Computed values

rhombohedral NaBiNb2S4 in #166 | r2SCAN+rVV10 | spectral width of the transparent region above the lowest plasmon frequency: 0.00 eV | energy width of the hyperbolic regime: 0.65 eV | CIE 1976 a,b chroma: 7 | CIE L*: 68 | a* value: 5 | b* value: -4
trigonal Lu3ScS2Cl4 in #156 | r2SCAN+rVV10 | spectral width of the transparent region above the lowest plasmon frequency: 0.00 eV | energy width of the hyperbolic regime: 1.58 eV | CIE 1976 a,b chroma: 11 | CIE L*: 67 | a* value: 10 | b* value: 4
SrBiI in P4/nmm | r2SCAN+rVV10 | spectral width of the transparent region above the lowest plasmon frequency: 0.00 eV | energy width of the hyperbolic regime: 2.08 eV | CIE 1976 a,b chroma: 48 | CIE L*: 77 | a* value: 6 | b* value: 48
rock-salt ZrN in Fm-3m | r2SCAN+rVV10 | spectral width of the transparent region above the lowest plasmon frequency: 0.32 eV | energy width of the hyperbolic regime: 0.00 eV | CIE 1976 a,b chroma: 8 | CIE L*: 97 | a* value: -2 | b* value: 8
cubic Hf3ZrCN3 in #221 | r2SCAN | spectral width of the transparent region above the lowest plasmon frequency: 0.00 eV | energy width of the hyperbolic regime: 0.00 eV | CIE 1976 a,b chroma: 43 | CIE L*: 92 | a* value: -12 | b* value: 41
orthorhombic Cu3Te2Se in #63 | r2SCAN+rVV10 | spectral width of the transparent region above the lowest plasmon frequency: 0.00 eV | energy width of the hyperbolic regime: 0.20 eV | CIE 1976 a,b chroma: 48 | CIE L*: 71 | a* value: 15 | b* value: 45
tetragonal CsBr3F in #123 | r2SCAN | spectral width of the transparent region above the lowest plasmon frequency: 0.37 eV | energy width of the hyperbolic regime: 1.45 eV | CIE 1976 a,b chroma: 35 | CIE L*: 52 | a* value: 25 | b* value: 24
tetragonal RbMg2Sb2 in #139 | r2SCAN | spectral width of the transparent region above the lowest plasmon frequency: 0.00 eV | energy width of the hyperbolic regime: 0.00 eV | CIE 1976 a,b chroma: 6 | CIE L*: 59 | a* value: 6 | b* value: -2
rhombohedral ZnBN in #166 | r2SCAN+rVV10 | spectral width of the transparent region above the lowest plasmon frequency: 0.00 eV | energy width of the hyperbolic regime: 0.85 eV | CIE 1976 a,b chroma: 10 | CIE L*: 68 | a* value: 5 | b* value: -9
KTa3S6 in R-3 | r2SCAN+rVV10 | spectral width of the transparent region above the lowest plasmon frequency: 0.00 eV | energy width of the hyperbolic regime: 0.82 eV | CIE 1976 a,b chroma: 39 | CIE L*: 68 | a* value: 1 | b* value: 39
Li2ZnIn in F-43m | r2SCAN+rVV10 | spectral width of the transparent region above the lowest plasmon frequency: 0.21 eV | energy width of the hyperbolic regime: 0.00 eV | CIE 1976 a,b chroma: 54 | CIE L*: 57 | a* value: 48 | b* value: -26
tetragonal Ba4Nb10O25 in #82 | r2SCAN | spectral width of the transparent region above the lowest plasmon frequency: 3.22 eV | energy width of the hyperbolic regime: 0.00 eV | CIE 1976 a,b chroma: 21 | CIE L*: 46 | a* value: 18 | b* value: 11
γ-magnesium silver antimonide | r2SCAN | spectral width of the transparent region above the lowest plasmon frequency: 0.06 eV | energy width of the hyperbolic regime: 0.00 eV | CIE 1976 a,b chroma: 8 | CIE L*: 72 | a* value: 1 | b* value: -8
K2MgPd2 in P4/nmm | r2SCAN | spectral width of the transparent region above the lowest plasmon frequency: 0.00 eV | energy width of the hyperbolic regime: 0.00 eV | CIE 1976 a,b chroma: 9 | CIE L*: 73 | a* value: 7 | b* value: 5
hexagonal TaNbS4 in #187 | r2SCAN+rVV10 | spectral width of the transparent region above the lowest plasmon frequency: 0.71 eV | energy width of the hyperbolic regime: 0.04 eV | CIE 1976 a,b chroma: 5 | CIE L*: 61 | a* value: 1 | b* value: -5
cubic LuRh3 in #221 | r2SCAN+rVV10 | spectral width of the transparent region above the lowest plasmon frequency: 0.00 eV | energy width of the hyperbolic regime: 0.00 eV | CIE 1976 a,b chroma: 3 | CIE L*: 89 | a* value: -1 | b* value: 3
cubic LiMg2Au in #225 | r2SCAN | spectral width of the transparent region above the lowest plasmon frequency: 0.00 eV | energy width of the hyperbolic regime: 0.00 eV | CIE 1976 a,b chroma: 51 | CIE L*: 90 | a* value: -5 | b* value: 50
tetragonal Cu3Te2 in #99 | r2SCAN | spectral width of the transparent region above the lowest plasmon frequency: 0.00 eV | energy width of the hyperbolic regime: 0.00 eV | CIE 1976 a,b chroma: 14 | CIE L*: 65 | a* value: -12 | b* value: -8
orthorhombic NaW2O2Br6 in #71 | r2SCAN | spectral width of the transparent region above the lowest plasmon frequency: 0.57 eV | energy width of the hyperbolic regime: 0.89 eV | CIE 1976 a,b chroma: 10 | CIE L*: 57 | a* value: 0.00 | b* value: -10
Ir3Te8 in R-3 | r2SCAN+rVV10 | spectral width of the transparent region above the lowest plasmon frequency: 0.04 eV | energy width of the hyperbolic regime: 0.10 eV | CIE 1976 a,b chroma: 2 | CIE L*: 74 | a* value: 1 | b* value: -1
triclinic Cs4Br3F2 in #2 | r2SCAN | spectral width of the transparent region above the lowest plasmon frequency: 4.46 eV | energy width of the hyperbolic regime: 1.48 eV | CIE 1976 a,b chroma: 17 | CIE L*: 48 | a* value: 9 | b* value: 14
AcTe2 in P4/nmm | r2SCAN+rVV10 | spectral width of the transparent region above the lowest plasmon frequency: 0.00 eV | energy width of the hyperbolic regime: 1.49 eV | CIE 1976 a,b chroma: 15 | CIE L*: 49 | a* value: 11 | b* value: -10
monoclinic Dy2Sc3S6 in #15 | r2SCAN | spectral width of the transparent region above the lowest plasmon frequency: 0.00 eV | energy width of the hyperbolic regime: 0.00 eV | CIE 1976 a,b chroma: 30 | CIE L*: 40 | a* value: 30 | b* value: 4
tetragonal Y2MgPd2 in #127 | r2SCAN | spectral width of the transparent region above the lowest plasmon frequency: 0.00 eV | energy width of the hyperbolic regime: 0.00 eV | CIE L*: 78 | smallest eigenvalue of the plasma frequency tensor: 3.43 eV